| Crystal | Case | Method | Remark | Iridium 4f7/2 electron binding energy below the Fermi level after calibration against a single experimental peak [eV] | Ir 4f7/2 CLS relative to the substrate component [eV] | Initial-state contribution to the Ir 4f7/2 core-level shift relative to the substrate peak [eV] | Relaxation contribution to the Ir 4f7/2 chemical shift with respect to the substrate peak [eV] |
|---|---|---|---|---|---|---|---|
| pristine Ir(111) | surface Ir atom (bonded to 9 Ir, and to O of the adsorbate; level with the adsorbate-free surface's top heavy atom; one of 4 alike) beside reacted RuO4 (split into O3Ru (on Ir) and O (on Ir)), adsorbed at a surface density of 0.98 × 10¹⁴ per cm² | r2SCAN ΔSCF on r2SCAN+rVV10 geometries | its lab check passed, but had no case like this; other products may be lower | 60.69 | -0.12 | -0.14 | 0.02 |